First-principles data

Li2MoSiN4 (I-4) / HSE / calculated E_g: 3.13 eV
Y₆SiP₂Se₃ (#12) / r²SCAN / calculated E_g: 0.00 eV
CaCN2 (R-3m) / GW (G₀W₀@r2SCAN) / calculated E_g: 5.93 eV
AlInZn (#11) / r²SCAN / calculated E_g: 0.00 eV
Bi₄Pt₄Ti₃ (#121) / HSE / calculated E_g: 0.73 eV
Eu₃BN₃ (#123) / HSE / calculated E_g: 0.00 eV
Ti (#194) / r²SCAN / calculated E_g: 0.00 eV; vs lab value: Ti (hexagonal): band gap = 0 eV (a metal, no gap)
NbInCaO₅ (#15) / HSE / calculated E_g: 4.27 eV